1. barium lanthanum gallium oxide Ba2LaGaO5 (space group Ima2): r2SCAN crystal density 6.39 g/cm³, E_hull (compound itself excluded from the hull) -14 meV atom⁻¹, cohesive energy of the solid 5.74 eV/atom
2. KTiO(BO3) (space group P3): r2SCAN ΔEf -2.81 eV/atom
3. lithium terbium oxide Li2TbO2 (space group I4/mmm): r2SCAN (remark: 4f moments left out) net spin moment 0.00 μ_B/atom
4. lutetium scandium lead telluride Lu3ScPb2Te2 (space group P3m1): anisotropic Eliashberg theory in PBEsol critical temperature within the anisotropic Migdal–Eliashberg formalism 0.0 K